Calculated properties

crystal, symmetry, case, theory, remark, result
Pb4 Sn1 Te5, "I4/mmm, tetragonal", -, DFT (PBEsol), -, elastic Debye temperature 190.9 K
Br1 Ge2 P1, -, "free-standing 2D crystal, +1.2% uniaxial strain along the shortest lattice vector", HSE06@PBE, -, calculated smallest direct gap 1.720 eV
indium(III) chloride, -, "free-standing 2D crystal, lattice parameters set to InBr3 values", DFT (PBEsol), without LO-TO splitting, highest zone-center phonon 275 cm-1
Ge3 N8 Si3, "R3, rhombohedral", +4.5% strain applied along the [0001] axis, DFT (PBEsol), -, electron effective mass 0.31 m_e